Calculated properties

Calculations on the complex formed by the O self-interstitial and Zr-site Ge in monoclinic zirconia in P2₁/c (charge +1, spin 1/2, about C1 symmetry, nucleus: Zr with 8 O at 2.07 to 2.83 Å, 2.21 Å from the atom with the most spin) with PBEsol on HSE06 geometries (remark: the isotropic part lacks core polarization) yield a ⁹¹Zr anisotropic hyperfine coupling constant b (A∥ = a + 2b) of -1.30 MHz.